First-principles data

Calculations on P at the Σ3 (112)[1-10] symmetric tilt grain boundary (coherent twin) in bcc Mo (substituting for Mo, 2.74 solute atoms per nm²) with LAK + Landauer transport (remark: the same calculation in r2SCAN missed its lab check on pure metals' clean boundaries; may not be converged) yield an excess specific resistance relative to the clean boundary of 0.321 fΩ m², a specific resistance of 0.997 fΩ m², a mean electron reflection probability of 53.5 % and a Landauer–Büttiker conductance per unit area of 0.5364 ×10¹⁵ S/m².

With r²SCAN+rVV10, we obtain for an isolated slab of 6 cation layers cut parallel to the (-201) plane of β-Ga2O3 (space group C2/m) (indexed with a = 12.2 Å, b = 3.0 Å, c = 5.8 Å, (2×1) slab, each surface with 1 adsorbed NH3 per 45 Å²) (remark: not checked against measurements; sensitive to the arrangement of H) a mean bond length of OH with 3 nearest-neighbour cations at the face of higher vacuum energy of 2.07 Å and an average Bader charge q(OH) at sites with 3 nearest-neighbour cations on the face of higher vacuum level of -0.66 e.

With r²SCAN+rVV10, we obtain for wurtzite AlN with In on 16.7% of the cation sites and Y on 16.7% of the cation sites (stress-free, one quasi-random Al32In8Y8N48 cell, single domain) (remark: this method missed its lab check) a piezoelectric coefficient d33 of 9.5 pm/V, a piezoelectric coefficient d31 of -4.2 pm/V, a piezoelectric coefficient d15 of -5.2 pm/V and a film piezoelectric modulus d33,f under substrate clamping, along c of 6.00 pm/V.

With r²SCAN-D4//ωB97X-D3(BJ), we obtain for gaseous BH3(OH2) (name: aquatrihydridoboron) (remark: not checked against measurements; the ion is at best metastable; a dipole-bound anion wouldn't show in this basis) an adiabatic electron affinity (anion is a weakly bound complex of fragments) of 0.23 eV.

With r2SCAN meta-GGA, we obtain for the 12 O atoms (those within 4 Å of the defect) at an O vacancy holding one H (charge -1; as H on metal; the missing O was bonded to 1 In, 1 Ga and 2 Zn; nearest metals Zn at 1.7 Å, Ga at 2.0 Å, Zn at 2.3 Å, In at 2.5 Å and Zn at 3.2 Å) in underdense amorphous InGaZnO4 of density 4.75 g/cm³ (remark: not checked against measurements; a learned potential made the glass; it may ionize in a larger cell; metals trap two of the electrons, and in HSE06 such forms are almost never as stable as charge +1; without the cell's charged background, about 0.2 eV higher per unit of positive charge) an initial-state contribution to the mean oxygen 1s binding-energy shift from the same atoms in the absence of the defect of -0.20 eV.

With rev-vdW-DF2, we obtain for the reaction CH2NH* → CH2* + NH* on Al/Ir-terminated IrAl(110) a C-N bond length in the transition state (breaking bond) of 2.17 Å, an imaginary frequency of the transition state (magnitude, rigid slab) of 285 cm⁻¹, a net Bader charge on the adsorbate in the activated complex of -1.26 e and a ZPE correction to the forward barrier of -0.10 eV.

Calculations on a C atom (in C10H14IrO4; bonded to O and 2 C; C-O 1.28 Å, C-C 1.40 to 1.50 Å; one of 2 alike) of the adsorbed product of the step O-H* + Ir(acac)3 → O-Ir(acac)2* + Hacac on hydroxylated α-Al2O3(0001), with 15.3 bridging OH per nm² (coverage 0.73 per nm²) with r²SCAN ΔSCF on r²SCAN+rVV10 geometries (remark: not checked against measurements; the product may have lower forms) yield an initial-state part of the C 1s shift (relative to C bonded to O and 2 C in gaseous Ir(acac)3) of 0.04 eV.

Calculations on the AlH2Cl adsorbate on Cu(111) with detailed balance with unit sticking on optB88-vdW//rev-vdW-DF2 (remark: the same calculation in rev-vdW-DF2 missed its lab check on binding energies) yield a log10 of the thermal desorption rate constant k_des in s⁻¹ at 200 °C of 0.9, a log10 of the thermal desorption rate constant k_des in s⁻¹ at 300 °C of 3.6 and a log10 of the thermal desorption rate constant k_des in s⁻¹ at 400 °C of 5.5.

Calculations on a bilayer of α-In2Se3-type Ga2S3 (fourfold side down) in AbBcA CaAbC stacking (sites lettered from the bottom, anions in capitals) with optB86b-vdW (remark: not checked against measurements) yield an electrostatic potential offset between vacuum plateaus (top minus bottom) of -2802.5 mV, an interlayer shear mode frequency in the rigid-layer approximation of 15.0 cm⁻¹ and a rigid-layer breathing mode frequency of 29.5 cm⁻¹.

With DFT-LDA, we obtain for t-phase (P42/nmc) Hf0.5Zr0.5O2 with Al and Y dopants on 6.25% and 6.25% of the cation sites and compensating vacancies on 3.12% of the O sublattice (fully relaxed, single Hf14Zr14Al2Y2O62 SQS) (remark: not checked against measurements; the tetragonal cell is distorted, and is tetragonal only on average) a calculated band gap (counting any defect levels) of 4.0 eV.

With HSE06 on r²SCAN geometries, we obtain for a Zn atom (bonded to 4 O; 3.75 Å from the defect) at interstitial H (charge -1; as a hydroxyl; nearest metals Zn at 2.5 Å, Zn at 2.7 Å, Zn at 2.8 Å, Ga at 2.9 Å and Ga at 3.0 Å) in amorphous ternary oxide containing gallium and zinc in a mole ratio of 1 to 2 (remark: such values missed their lab check; a learned potential made the glass; it may ionize in a larger cell; metals trap two of the electrons, and in HSE06 such forms are almost never as stable as charge +1; the sign means little, as η is near 1) a ⁶⁷Zn quadrupolar coupling constant C_Q of -14.1 MHz.

Calculations on the etch step CCl4(g) → CCl3 (near the surface, with no covalent bond to it) + Cl (on 1 Hf), where the CCl3 is held as a cation (CCl4 breaking its C-Cl bond) on bare amorphous HfO2 surface (1.19 nm² supercell) with transition-state theory on rev-vdW-DF2//r²SCAN+rVV10 (remark: not checked against measurements; one patch of a glass that a learned potential made) yield a log10 of the rate per empty site in s⁻¹ for gas-phase reactant at 1 Torr crossing the barrier at 250 °C of 3.7, a log10 of the rate per empty site in s⁻¹ for gas-phase reactant at 1 Torr crossing the barrier at 600 °C of 3.1, a log10 of the kinetic constant in s⁻¹ for the adsorbed molecule passing over the barrier at 25 °C of 5.2, a log10 of the kinetic constant in s⁻¹ for the adsorbed molecule passing over the barrier at 250 °C of 8.5 and a log10 of the kinetic constant in s⁻¹ for the adsorbed molecule passing over the barrier at 600 °C of 10.2.

Calculations on a single Si adatom on bare Si(100), with buckled dimers (p(2×2)) with rev-vdW-DF2 (remark: not checked against measurements) yield an energy of adsorption from the free atom (negative for stable adsorption) of -3.991 eV.

Calculations on gaseous IrH3 (name: iridium trihydride) with ωB97X-D3(BJ) yield an energy of zero-point vibrations of 0.596 eV.

Calculations on restructured a-SiO2 with F after adsorption of 1.4 HF molecules per nm² (1.45 nm² supercell) with r²SCAN+rVV10 (remark: a rebuilt layer, which a real surface needn't reach; one patch of a glass that a learned potential made) yield a number of severed backbonds in the slab cell of 2.

Calculations on Hf3Si2 (hafnium silicide) [P4/mbm] with r²SCAN+rVV10//rev-vdW-DF2 yield an E_form of -0.9 eV per atom.

With rev-vdW-DF2, we obtain for the reaction CCHCHCHCHO* + O* → CCHCHCHCO* + OH* on Ni(111) (remark: not checked against measurements) a ΔrE for separately adsorbed species of -0.08 eV.

With PBEsol on rescaled r²SCAN geometries, we obtain for a pair of substitutional ruthenium (replacing aluminum) and interstitial nitrogen atoms in aluminum [Fm-3m] (108-atom host supercell) (remark: not checked against measurements; takes r2SCAN's k-mesh correction, which is too large for this functional; may not be converged with the k-mesh) a binding energy (most stable structure identified, positive for attraction and negative for repulsion) of 0.084 eV.

Calculations on interstitial O at the asymmetric 22° grain boundary (10 -9 -1 7)/(5 -11 6 7) in hcp Ru (site ranked 11 of 136 from the most stable by a learned potential, 0.84 solute atoms per nm²) with RPBE (remark: not checked against measurements; the solute changed the boundary's structure) yield a segregation energy relative to the most stable bulk Ru site (negative = bound) of -2.00 eV.

Calculations on the reaction IrF2* + H* → IrF* + HF* on Ir(211) precovered with 3.7 N per nm² (1.09 nm² cell) with harmonic transition-state theory on RPBE//rev-vdW-DF2 (remark: an adsorbed state may be short-lived) yield a lg(kf/s⁻¹) at 200 °C, site-normalised, unit coverages of 11.3, a lg(kf/s⁻¹) at 300 °C, site-normalised, unit coverages of 11.6 and a lg(kf/s⁻¹) at 400 °C, site-normalised, unit coverages of 11.8.

Calculations on an O atom (bonded to 1 In, 1 Ga and 2 Zn; to 1 In and 2 Zn without the defect; 2.63 Å from the defect) at interstitial H (charge -1; as H on metal; nearest metals In at 1.9 Å, In at 2.0 Å, Zn at 3.1 Å, Zn at 3.3 Å and Zn at 3.5 Å) in In-Ga-Zn oxide (amorphous, 2:1:2 metal atomic ratio) with LAK on r²SCAN geometries (remark: such values missed their lab check; a learned potential made the glass; usually not the lowest form at this charge; includes a lasting rearrangement of the glass; the sign means little, as η is near 1) yield a ¹⁷O quadrupolar coupling constant C_Q of -1.32 MHz.

With rev-vdW-DF2, we obtain for CH3CH2CH2 on the Si-terminated (10-12) surface of TaSi2 (remark: this method missed its lab check) a formation energy referenced to gas-phase CH4 and H2 of 1.17 eV.

Calculations on the reactant complex of the gas-phase protolysis Rh(CH2CHCH2)3 + HCOOH → Rh(CH2CHCH2)2(HCOO) + CH3CHCH2 (singlet) with ωB97X-D3(BJ) yield an entropy minus the summed entropies of the isolated reactants, all at 1 bar and 298 K of -158.8 J/(mol K) and a Hirshfeld fragment charge (first reactant) of 0.05 e.

With DFT (PBEsol), we obtain for wurtzite GaN with 8.33% Mg and 8.33% Sn on the cation sublattice (no applied stress, one SQS realization with cell contents Ga40Mg4Sn4N48, uniformly poled (one domain)) (remark: the same calculation in r2SCAN+rVV10 missed its lab check) a piezoelectric coefficient d33 of 3.9 pm/V, a piezoelectric coefficient d31 of -1.9 pm/V, a piezoelectric coefficient d15 of -4.0 pm/V and a film piezoelectric modulus d33,f under substrate clamping, along c of 2.83 pm/V.